Calculated properties

intermediate of the gas-phase ligand exchange Cu(Me-amd) + AlCl3 → CuCl + Al(Me-amd)Cl2, singlet, with both the old and the new bonds; Me-amd: N,N'-dimethylacetamidinate; ωB97X-D3(BJ); entropy at 298 K and 1 bar relative to the separated reactants: -186.2 J/(mol K); total Hirshfeld charge on the first reactant's atoms: 0.30 e